Simulation summary

[PBE] barium nickel silicide (BaNi9Si4) [I4/mcm, tetragonal]: lattice parameter a = 7.910 angstrom, unit cell dimension c = 11.55 angstrom
[PBE] zinc aluminum vanadium oxide (Zn4AlVO8) [P2/m, monoclinic], +0.8% uniaxial strain along [001]: distance from aluminum to the furthest atom in its first coordination sphere = 1.958 angstrom, average transverse strain = -0.176 %
[PBEsol] ordered In0.5Ga0.5N [Cm, monoclinic], +3.6% shear strain between [100] and [010]: electron band mass = 0.06 mₑ
[PBEsol] CoNiCuAl intermetallic [P4mm, tetragonal]: magnetic moment per atom = 0.4 μB per atom